Simulation summary

formula & space group & theory & result \\
\hline
barium indium rhenium oxide Ba4InReO8 & Cmmm & DFT-HSE06 & calculated least direct gap 1.58 eV \\
C4H4O4Pb & P2_1/c & r2SCAN+rVV10 & hole mass (along b) 1.9 m_e; hole mass (at 2° from the normal to the bc plane) 3.4 m_e; hole mass (at 2° from c) 9.1 m_e \\